First-principles data

According to DFT (r2SCAN), AlB2-type hafnium diboride (-0.8% [0001] uniaxial strain) has a density of states within about 0.2 eV of the Fermi level of 0.097 states/eV per atom, a Drude plasma energy (mean over directions) of 4.809 eV, a Drude plasma energy (in the basal plane) of 4.902 eV, a Drude plasma energy (along c) of 4.618 eV, a resistivity times mean free path, ρλ (mean over directions) of 22.01 10⁻¹⁶ Ω m² and a resistivity times mean free path, ρλ (in the basal plane) of 21.09 10⁻¹⁶ Ω m².